With r²SCAN, we obtain for Ti4InAsN2 [P-6m2, no. 187] a states at the Fermi level per eV per atom of its element (Ti 3d) of 0.82, a states at the Fermi level per eV per atom of its element (In 5s) of 0.020, a states at the Fermi level per eV per atom of its element (In 5p) of 0.18, a states at the Fermi level per eV per atom of its element (As 4s) of 0.010, a states at the Fermi level per eV per atom of its element (As 4p) of 0.052 and a states at the Fermi level per eV per atom of its element (N 2p) of 0.039.
With r²SCAN, we obtain for V11Al [Immm, no. 71] a states at the Fermi level per eV per atom of its element (V 3d) of 1.20 and a states at the Fermi level per eV per atom of its element (Al 3p) of 0.28.
Calculations on Ti4Al2ON [P-3m1] with r²SCAN yield a states at the Fermi level per eV per atom of its element (Ti 3d) of 1.05, a states at the Fermi level per eV per atom of its element (Al 3p) of 0.12, a states at the Fermi level per eV per atom of its element (O 2p) of 0.18 and a states at the Fermi level per eV per atom of its element (N 2p) of 0.044.
Calculations on TiNb3 [P4/mmm, no. 123] with r²SCAN yield a states at the Fermi level per eV per atom of its element (Ti 3d) of 1.38 and a states at the Fermi level per eV per atom of its element (Nb 4d) of 1.02.
Calculations on Rh2Ga [I4/mmm, no. 139] with r²SCAN yield a states at the Fermi level per eV per atom of its element (Rh 4d) of 1.67, a states at the Fermi level per eV per atom of its element (Ga 4s) of 0.021 and a states at the Fermi level per eV per atom of its element (Ga 4p) of 0.13.
With r2SCAN+rVV10, we obtain for CsMo6Te7 [R-3] a states at the Fermi level per eV per atom of its element (Mo 4d) of 0.39, a states at the Fermi level per eV per atom of its element (Te 5s) of 0.005 and a states at the Fermi level per eV per atom of its element (Te 5p) of 0.27.
Calculations on G-phase Ti6Co7Al16 with r²SCAN yield a states at the Fermi level per eV per atom of its element (Ti 3d) of 1.25, a states at the Fermi level per eV per atom of its element (Co 3d) of 0.86 and a states at the Fermi level per eV per atom of its element (Al 3p) of 0.20.
With r²SCAN, we obtain for ZrTi2Ni2Pd2As4 [Pm, no. 6] a states at the Fermi level per eV per atom of its element (Zr 4d) of 0.19, a states at the Fermi level per eV per atom of its element (Ti 3d) of 0.39, a states at the Fermi level per eV per atom of its element (Ni 3d) of 0.18, a states at the Fermi level per eV per atom of its element (Pd 4d) of 0.065, a states at the Fermi level per eV per atom of its element (As 4s) of 0.004 and a states at the Fermi level per eV per atom of its element (As 4p) of 0.070.
With r²SCAN, we obtain for Ba6Mg15In8 [Fm-3m, no. 225] a states at the Fermi level per eV per atom of its element (Ba 5d) of 0.76, a states at the Fermi level per eV per atom of its element (In 5s) of 0.054 and a states at the Fermi level per eV per atom of its element (In 5p) of 0.64.
With r2SCAN+rVV10, we obtain for La5BiTe5 [C2/m, no. 12] a states at the Fermi level per eV per atom of its element (La 5d) of 0.63, a states at the Fermi level per eV per atom of its element (La 4f) of 0.10, a states at the Fermi level per eV per atom of its element (Bi 6s) of 0.002, a states at the Fermi level per eV per atom of its element (Bi 6p) of 0.076, a states at the Fermi level per eV per atom of its element (Te 5s) of 0.001 and a states at the Fermi level per eV per atom of its element (Te 5p) of 0.049.
Calculations on Sc4SnSe3 [I4/mmm] with r²SCAN yield a states at the Fermi level per eV per atom of its element (Sc 3d) of 0.75, a states at the Fermi level per eV per atom of its element (Sn 5s) of 0.004, a states at the Fermi level per eV per atom of its element (Sn 5p) of 0.14 and a states at the Fermi level per eV per atom of its element (Se 4p) of 0.054.
With r²SCAN, we obtain for GdZn12 [I4/mmm] a states at the Fermi level per eV per atom of its element (Gd 5d) of 0.54, a states at the Fermi level per eV per atom of its element (Gd 4f) of 0.030 and a states at the Fermi level per eV per atom of its element (Zn 3d) of 0.005.
With r²SCAN, we obtain for Pd2Sb [Cmc21, no. 36] a states at the Fermi level per eV per atom of its element (Pd 4d) of 0.15, a states at the Fermi level per eV per atom of its element (Sb 5s) of 0.054 and a states at the Fermi level per eV per atom of its element (Sb 5p) of 0.28.
With r²SCAN, we obtain for Ca3PtSn3 [C2/m, no. 12] a states at the Fermi level per eV per atom of its element (Ca 3d) of 0.22, a states at the Fermi level per eV per atom of its element (Pt 5d) of 0.23, a states at the Fermi level per eV per atom of its element (Sn 5s) of 0.018 and a states at the Fermi level per eV per atom of its element (Sn 5p) of 0.30.
Calculations on Ta3GaSi [Cmmm, no. 65] with r²SCAN yield a states at the Fermi level per eV per atom of its element (Ta 5d) of 0.41, a states at the Fermi level per eV per atom of its element (Ga 4s) of 0.006, a states at the Fermi level per eV per atom of its element (Ga 4p) of 0.093 and a states at the Fermi level per eV per atom of its element (Si 3p) of 0.050.
Calculations on HfNb2Al4 [I4/mmm, no. 139] with r²SCAN yield a states at the Fermi level per eV per atom of its element (Hf 5d) of 0.44, a states at the Fermi level per eV per atom of its element (Nb 4d) of 0.41 and a states at the Fermi level per eV per atom of its element (Al 3p) of 0.059.
With r²SCAN, we obtain for Zr5Sb3Se [P63/mcm, no. 193] a states at the Fermi level per eV per atom of its element (Zr 4d) of 0.90, a states at the Fermi level per eV per atom of its element (Sb 5s) of 0.017, a states at the Fermi level per eV per atom of its element (Sb 5p) of 0.14 and a states at the Fermi level per eV per atom of its element (Se 4p) of 0.13.
Calculations on Ba5Pd2Au [I4/mcm, no. 140] with r²SCAN yield a states at the Fermi level per eV per atom of its element (Ba 5d) of 0.71, a states at the Fermi level per eV per atom of its element (Pd 4d) of 0.081 and a states at the Fermi level per eV per atom of its element (Au 5d) of 0.042.
Calculations on MnRh3Zn3 [R-3m] with r²SCAN yield a states at the Fermi level per eV per atom of its element (Mn 3d) of 0.28, a states at the Fermi level per eV per atom of its element (Rh 4d) of 0.47 and a states at the Fermi level per eV per atom of its element (Zn 3d) of 0.011.
Calculations on Mn3NiRh4 [Pmmm, no. 47] with r²SCAN yield a states at the Fermi level per eV per atom of its element (Mn 3d) of 0.52, a states at the Fermi level per eV per atom of its element (Ni 3d) of 0.78 and a states at the Fermi level per eV per atom of its element (Rh 4d) of 0.91.
With r²SCAN, we obtain for Sc2Pt6B [R-3m, no. 166] a states at the Fermi level per eV per atom of its element (Sc 3d) of 0.23, a states at the Fermi level per eV per atom of its element (Pt 5d) of 0.24 and a states at the Fermi level per eV per atom of its element (B 2p) of 0.27.
With r²SCAN, we obtain for Mg2Pd2Au [Cmc21, no. 36] a states at the Fermi level per eV per atom of its element (Pd 4d) of 0.15 and a states at the Fermi level per eV per atom of its element (Au 5d) of 0.043.
With r2SCAN+rVV10, we obtain for La5Sn2OSe [P4/mmm, no. 123] a states at the Fermi level per eV per atom of its element (La 5d) of 0.88, a states at the Fermi level per eV per atom of its element (La 4f) of 0.10, a states at the Fermi level per eV per atom of its element (Sn 5s) of 0.004, a states at the Fermi level per eV per atom of its element (Sn 5p) of 0.18, a states at the Fermi level per eV per atom of its element (O 2p) of 0.014 and a states at the Fermi level per eV per atom of its element (Se 4p) of 0.031.
Calculations on Zr2CrPd9 [P4/mmm] with r²SCAN yield a states at the Fermi level per eV per atom of its element (Zr 4d) of 0.34, a states at the Fermi level per eV per atom of its element (Cr 3d) of 1.34 and a states at the Fermi level per eV per atom of its element (Pd 4d) of 0.15.
Calculations on ScCoNi2Ga4 [R-3m, no. 166] with r²SCAN yield a states at the Fermi level per eV per atom of its element (Sc 3d) of 0.70, a states at the Fermi level per eV per atom of its element (Co 3d) of 0.44, a states at the Fermi level per eV per atom of its element (Ni 3d) of 0.34, a states at the Fermi level per eV per atom of its element (Ga 4s) of 0.020 and a states at the Fermi level per eV per atom of its element (Ga 4p) of 0.23.
With r²SCAN, we obtain for CaYZnAl [P4mm] a states at the Fermi level per eV per atom of its element (Ca 3d) of 0.35, a states at the Fermi level per eV per atom of its element (Y 4d) of 0.79, a states at the Fermi level per eV per atom of its element (Zn 3d) of 0.009 and a states at the Fermi level per eV per atom of its element (Al 3p) of 0.35.
With r²SCAN, we obtain for Ni2AlSi3 [C2221, no. 20] a states at the Fermi level per eV per atom of its element (Ni 3d) of 0.14, a states at the Fermi level per eV per atom of its element (Al 3p) of 0.11 and a states at the Fermi level per eV per atom of its element (Si 3p) of 0.14.
With r²SCAN, we obtain for CaRu2B2 [C2/c, no. 15] a states at the Fermi level per eV per atom of its element (Ca 3d) of 0.14, a states at the Fermi level per eV per atom of its element (Ru 4d) of 0.76 and a states at the Fermi level per eV per atom of its element (B 2p) of 0.12.
With r²SCAN, we obtain for Zn5Ga7 [C2/m, no. 12] a states at the Fermi level per eV per atom of its element (Zn 3d) of 0.012, a states at the Fermi level per eV per atom of its element (Ga 4s) of 0.090 and a states at the Fermi level per eV per atom of its element (Ga 4p) of 0.32.
Calculations on Ag6GeO4(SO4) [I41/amd, no. 141] with r²SCAN yield a states at the Fermi level per eV per atom of its element (Ag 4d) of 0.024, a states at the Fermi level per eV per atom of its element (Ge 4s) of 0.002, a states at the Fermi level per eV per atom of its element (Ge 4p) of 0.00, a states at the Fermi level per eV per atom of its element (S 3p) of 0.00 and a states at the Fermi level per eV per atom of its element (O 2p) of 0.016.
With r²SCAN, we obtain for Hf4RhGa3 [Pmm2, no. 25] a states at the Fermi level per eV per atom of its element (Hf 5d) of 0.72, a states at the Fermi level per eV per atom of its element (Rh 4d) of 0.31, a states at the Fermi level per eV per atom of its element (Ga 4s) of 0.009 and a states at the Fermi level per eV per atom of its element (Ga 4p) of 0.20.
Calculations on Y6Ge2PS3 [C2/m] with r²SCAN yield a states at the Fermi level per eV per atom of its element (Y 4d) of 0.27, a states at the Fermi level per eV per atom of its element (Ge 4s) of 0.001, a states at the Fermi level per eV per atom of its element (Ge 4p) of 0.13, a states at the Fermi level per eV per atom of its element (P 3p) of 0.048 and a states at the Fermi level per eV per atom of its element (S 3p) of 0.041.